At the a collision-limit estimate on r²SCAN-D4//PBE0-D3(BJ) with Lindemann falloff level, the gas-phase reaction AlH2(CH3) → AlH(CH3) + H (remark: not checked against measurements) shows a log10 of an upper bound on the rate constant in s⁻¹ (300 °C, in 100 Pa of N2) of -14.6.
At the HSE06 on r²SCAN geometries level, an In atom (bonded to 5 O; 3.97 Å from the defect) at an O vacancy (charge +2; the missing O was bonded to 2 Ga and 1 Zn; nearest metals Ga at 2.3 Å, Ga at 2.8 Å, Zn at 3.4 Å and In at 4.0 Å) in low-density non-crystalline InGaZnO4 (mass density 5.24 g/cm³) (remark: such values missed their lab check, which had only other elements; a learned potential made the glass) shows a quadrupole coupling C_Q of ¹¹⁵In of 165 MHz.
According to transition-state theory on r²SCAN+rVV10, WCl5 adsorbed on a full inhibitor layer of butanethiol (bound by BuSH → C4H9S* + ½ H2; 5.6 per nm²) on pristine TiN(100) (at a gas pressure of 10 Pa, in a 1.78 nm² simulation cell) (remark: not checked against measurements; the reference layer relaxed to a lower form; with estimated vibrations) has a log10 of the equilibrium fractional coverage by the intact molecule, ignoring reactions (400 °C) of -9.1.
According to LAK, tetragonal HfNi4As2 (P4_2/mnm, #136) (after r2SCAN structural relaxation) has a ballistic conductance per area (across the (001) plane) of 0.729 ×10¹⁵ S/m², a ballistic conductance per area (across the (100) plane) of 0.554 ×10¹⁵ S/m², a ballistic conductance per area (across the (110) plane) of 0.562 ×10¹⁵ S/m², a ballistic conductance per area (across the (101) plane) of 0.693 ×10¹⁵ S/m² and a ballistic conductance per area (across the (111) plane) of 0.664 ×10¹⁵ S/m².
According to harmonic transition-state theory on r²SCAN+rVV10//rev-vdW-DF2, dissociation of adsorbed CN into adsorbed C and N atoms on the Al/Ir-terminated IrAl(110) surface (remark: the same calculation in rev-vdW-DF2 missed its lab check on barriers) has a log10 of the forward rate constant in s⁻¹ (200 °C) of -14.7, a log10 of the forward rate constant in s⁻¹ (300 °C) of -9.9, a log10 of the forward rate constant in s⁻¹ (400 °C) of -6.6 and a log10 of the backward rate constant in s⁻¹ (300 °C, per site at unit coverages) of 0.1.
At the PBEsol + harmonic transition-state theory on rescaled r²SCAN geometries and vibrations level, hydrogen diffusing interstitially in hexagonal Re (P6_3/mmc, #194) (over-barrier hopping only, along [001], where transport is fastest, 1 bar H2 atmosphere, treated as an ideal dilute solution without compound formation) (remark: the same calculation in r2SCAN missed its lab check on activation energies) shows a log10 of the permeability in atoms/(m s) (100 °C) of 11.6, a log10 of the permeability in atoms/(m s) (400 °C) of 15.0 and a log10 of the permeability in atoms/(m s) (800 °C) of 16.5.
At the transition-state theory on ωB97M-V//r²SCAN+rVV10 level, Mo(CO)6 adsorbed on a full inhibitor layer of butanoic acid (bound by nPrCOOH + OH* → C4H7O2* + H2O; 3.4 per nm²) on a-SiO2 with a surface OH coverage of 4.1 per nm² (1.45 nm² supercell) (remark: not checked against measurements; one patch of a glass that a learned potential made; the slab has a lower form; with estimated vibrations) shows a Arrhenius activation energy of molecular desorption (250 °C) of 0.48 eV, a log10 of the rate constant of molecular desorption in s⁻¹ (150 °C) of 10.7, a log10 of the rate constant of molecular desorption in s⁻¹ (250 °C) of 11.8 and a log10 of the rate constant of molecular desorption in s⁻¹ (350 °C) of 12.6.
According to scalar-relativistic r²SCAN, the Zr + Pd system (two neutral atoms in free space) (lowest-lying electronic state obtained) has a highest occupied orbital energy (2.2 Å apart) of -3.61 eV.
At the r²SCAN + one-dimensional multiphonon theory with HSE06 coupling level, a missing hafnium atom in baddeleyite-type HfO2 (net magnetization 1 μB (q = -3), 0 μB (q = -4)) (remark: one charge is never the lowest (negative U); the host also self-traps holes; from an extrapolated curve; other routes probably dominate; such values missed their lab check badly, and real capture can be far faster) shows a direct multiphonon capture cross-section at 300 K (hole capture at charge -4) of 1.2e-14 cm².
According to HSE06 (relaxed in HSE06), substitutional F on the O site in amorphous In-Zn-O (In:Zn = 1:2) (site: O, original first shell: 3 Zn at 1.92/1.99/2.08 Å + 1 In at 2.10 Å) (remark: a learned potential made the glass; not checked against measurements; one site in one model; a lower form of another sort isn't counted) has a transition level below conduction band (+1/-1) of -0.91 eV.
According to r²SCAN+rVV10, HfCl4 adsorbed on bare Ru(0001) (coverage 0.99 per nm², intact) has a deformation energy of the surface of 0.16 eV, a deformation energy of the adsorbate of 2.81 eV, an interaction energy of the deformed adsorbate and surface of -5.88 eV, a nonlocal dispersion term of the adsorption energy of -0.81 eV, a zero-point energy change on adsorption of 0.02 eV and a highest harmonic wavenumber of the adsorbate of 356 cm-1.
At the r²SCAN molecular dynamics level, the recoil ejection of Cu from the surface of bare Cu(110) (kick 25° from the outward normal at a random open azimuth to the Cu atom, which has 7 Cu-Cu bonds to the surface and is outermost, 0.72 nm² cell at 0 K, one trajectory after a recoil of 6.516 eV) shows a gain in potential energy (at 13.26 fs) of 0.49 eV, a gain in potential energy (at 26.16 fs) of 1.20 eV, a gain in potential energy (at 42.32 fs) of 2.01 eV, a gain in potential energy (at 57.3 fs) of 2.61 eV, a gain in potential energy (at 78.98 fs) of 3.25 eV and a gain in potential energy (at 102.49 fs) of 3.68 eV.
At the HSE06-D3(BJ)//r²SCAN+rVV10 level, the reaction [C4H10O3P]H* + Hf(NMe2)4 → [C4H10O3P]Hf(NMe2)3* + HNMe2 (Hf(NMe2)4 = tetrakis(dimethylamido)hafnium) at a full inhibitor layer of butylphosphonic acid (bound by BuPO3H2 + OH* → PC4H10O3* + H2O; 4.5 per nm²) on hydroxylated monoclinic ZrO2(-111), with 4.5 bridging OH per nm² (1.33 nm² cell) (remark: not checked against measurements; a product has no bond to the surface, and might desorb; other bonds change too; the reference layer relaxed to a lower form) shows a reaction energy (from the separated reactants to the adsorbed products) of -1.48 eV.
According to PBE0-D3(BJ) on r²SCAN+rVV10 geometries, the reaction Se-Se + HF → Se-F + H-Se of one molecule with one Se-Se bond in amorphous phase of GeSe2 (at one 2.36 Å bond picked as typical, with the attacked Se bonded to 1 Se and 1 Ge, and the leaving Se to 1 Ge and 1 Se at an angle of 98° to the bond) (remark: not checked against measurements; a learned potential made the glass) has an energy of the molecule beside the bond before it reacts (relative to the free gas and the empty glass) of -0.30 eV.
At the HSE06 on r²SCAN geometries level, a Ga atom (bonded to 4 O; 3.48 Å from the defect) at interstitial H (charge +1; as a hydroxyl; nearest metals Ga at 2.3 Å, Zn at 2.4 Å, Zn at 2.7 Å, Zn at 2.7 Å and Ga at 3.2 Å) in amorphous In-Ga-Zn oxide (In:Ga:Zn = 1:3:2) (remark: such values missed their lab check; a learned potential made the glass; the sign means little, as η is near 1) shows a quadrupole coupling C_Q of ⁷¹Ga of -21.3 MHz.
At the r²SCAN ΔSCF on r²SCAN+rVV10 geometries level, a Si atom (bonded to 2 H, and to O of the surface) of intact adsorbed SiH2 on amorphous Al2O3 with 7.2 OH per nm² (coverage 0.90 per nm²) (remark: not checked against measurements; one small patch, and a learned potential made the glass; the surface is metastable, as it has a lower form; at best metastable, as a reacted form is lower; a bond of the surface opens) shows a core-level Si 2p3/2 binding-energy shift (relative to Si bonded to 2 H in gaseous SiH2) of -3.17 eV, an initial-state part of the Si 2p3/2 shift (relative to Si bonded to 2 H in gaseous SiH2) of -1.17 eV and a final-state (screening) part of the Si 2p3/2 shift (relative to Si bonded to 2 H in gaseous SiH2) of -2.00 eV.